Simulation summary

According to MACE-MPA-0 (machine-learned potential), Pb3Mg2S5 [R-3m, #166] has an E_f of -0.83 eV/atom.
According to GGA-PBEsol, Cd3MgS4 [C2/m, #12] (in the unit cell of MgCd3Se4) has a calculated lowest direct band-gap energy E_dir of 1.003 eV.
At the r2SCAN meta-GGA level, Zn4AgInY6 [I4/mmm, #139] shows a V/N of 23.6 A^3/atom.
In experiments on KCN (cubic, Fm-3m), the static permittivity is 6.2 (at 2 MHz). According to r2SCAN+D3(BJ)-ATM, orthorhombic KCN [Pmmn, #59] has a static relative permittivity of 4.3.
According to GGA-PBEsol, Ag3AsSe4 [P-43m] (-2.4% biaxial strain in the (111) plane, other dimensions held) has an elastic strain energy of 12.02 meV atom⁻¹ and a ⟨σ∥⟩ (tension positive) of -3.368 GPa.
At the r2SCAN meta-GGA level, HgZn2Mg3S6 [P3m1, #156] shows a V/N of 22.2 A^3/atom.
According to PBEsol+DMFT, YNi3Ag2 [P6/mmm] has a calculated electronic band gap of 0.00 eV.
At the HSE06 hybrid DFT level, Au4Nb3TaLa2 [C222, #21] shows a calculated electronic band gap of 0.00 eV.
According to HISS, SnCdLi2Br6 [R3, #146] has a calculated lowest direct band-gap energy E_dir of 3.822 eV.
At the GGA-PBEsol level, Zn2NaRbP2 [P4mm, #99] shows a C13 of 13.74 GPa, a C33 of 30.47 GPa, a C44 of 10.29 GPa, a Poisson's ratio from the Hill-averaged bulk and shear moduli of 0.253, a vL (polycrystal) of 3.710 km s⁻¹ and a vt (polycrystal) of 2.133 km s⁻¹.
According to MACE-MPA-0 (machine-learned potential), SiTe2 [Fd-3m] (remark: without LO-TO splitting) has a top zone-centre optical mode of 288 1/cm.
According to PBEsol+SOC, Al2Ti3 [R-3m, #166] has a N(E) within ~0.2 eV of EF of 0.852 states/eV per atom, a maximum site-projected spin moment of 0.496 μB and a magnitude of the largest atomic orbital magnetic moment of 0.011 μB.
At the MACE-MPA-0 (machine-learned potential) level, ZnVZr2 [P4/mmm, #123] (remark: without LO-TO splitting) shows a top zone-centre optical mode of 139 1/cm.
At the r2SCAN meta-GGA level, Fe2SrBaN6 [Fm-3m, #225] (remark: doubtful; without LO-TO splitting) shows a top zone-centre optical mode of 561 1/cm.
According to rVV10, CsPN2 [Fd-3m, #227] has a lowest zone-center optical phonon frequency (negative if imaginary) of 146.1 1/cm.
According to PET-OMAD-S (machine-learned potential), Sc5GaN6 [Cm] has a V/N of 13.7 A^3/atom.
According to r2SCAN meta-GGA, MoW2GeC4 [P3m1, #156] has a lowest zone-center optical phonon frequency (negative if imaginary) of 56.95 1/cm.
At the PET-OMat-S (machine-learned potential) level, ZnMgO2 [Pmmn, #59] (under 12 GPa) shows a V/N of 9.3 A^3/atom.
According to HSE06 hybrid DFT, NiCuAl2 [P4/mmm] has a calculated electronic band gap of 0.00 eV.
According to GGA-PBEsol, Zn3BeTe4 [R3m, #160] (+6.75% [1-100]/[0001] shear strain) has a static relative permittivity of 10.8.
According to HSE06 hybrid DFT, GaZr3 [Pmmn, #59] (in the unit cell of Ti3Ga) has a calculated electronic band gap of 0.00 eV.
According to SOGGA, CdZnLa2 [Pmm2, #25] has a N(E) within ~0.2 eV of EF of 0.826 states/eV per atom and an average Fermi velocity of 3.249 10⁵ m/s.
At the vdW-DF3-opt1 level, Sc2SbBi [P6_3/mmc, #194] (under 1 GPa) shows a V/N of 25.3 A^3/atom.
At the r2SCAN meta-GGA level, Ga2NiZr6 [P-62m, #189] (under 4 GPa) shows a calculated electronic band gap of 0.00 eV.
At the HSE12s level, SnSrK2Te4 [I-42m, #121] shows a calculated lowest direct band-gap energy E_dir of 1.788 eV.
According to BLYP, CaLaIrGa [Amm2] has a N(E) within ~0.2 eV of EF of 0.782 states/eV per atom and an average Fermi velocity of 3.154 10⁵ m/s.
At the r2SCAN-L level, NbMo4 [R-3m] shows a N(E) within ~0.2 eV of EF of 0.504 states/eV per atom.
At the PET-OMAD-S (machine-learned potential) level, BaCaSnBi [Pmmm] shows an E_f of -0.68 eV/atom.
At the rev-vdW-DF2 level, PtSnS4 [P-3m1, #164] shows a lowest zone-center optical phonon frequency (negative if imaginary) of 30.81 1/cm.
At the r2SCAN meta-GGA level, In2Ga3AsBi4 [R3m, #160] (in the unit cell of In2Al3AsBi4) shows an average nearest-neighbour interatomic distance of 2.729 Å and an avg. NN distance at the Ga site (4 neighbors) of 2.733 Å.
As measured, InPd (Pm-3m) has a band gap of 0 eV (B2, a metal, no gap). According to M06-SX, InPd [Pm-3m, #221] has a calculated electronic band gap of 0.00 eV.
According to r2SCAN meta-GGA, LaRbKAsSe4 [P2/m, #10] has a V/N of 30.7 A^3/atom.